r2SCAN predicts that IrRhOs6 in P-6m2 has a net spin moment of 0.00 μB per atom.
r2SCAN gives Au2Mg in I4/mmm a net spin moment of 0.00 μB per atom.
r2SCAN gives BiCaSbO6 in P312 a net spin moment of 0.00 μB per atom.
r2SCAN predicts that TaZrCAs in P-3m1 has a net spin moment of 0.00 μB per atom.
r2SCAN+rVV10 predicts that Ag3SCl in R3 has a net spin moment of 0.00 μB per atom.
r2SCAN+rVV10 gives Sc2B2Cl in P6_3/mmc a net spin moment of 0.00 μB per atom.
PBEsol gives TiScC2 in R-3m a net spin moment of 0.00 μB per atom.
r2SCAN gives LiRbGeO3 in P2_1 a net spin moment of 0.00 μB per atom.
r2SCAN gives IrBaRbH6 in P4/nmm a net spin moment of 0.00 μB per atom.
r2SCAN gives NaAgI2O6 in P2_1/c a net spin moment of 0.00 μB per atom.
r2SCAN predicts that Ti4GeC3 in R-3m has a net spin moment of 0.00 μB per atom.
r2SCAN predicts that NiB in Cmcm has a net spin moment of 0.00 μB per atom.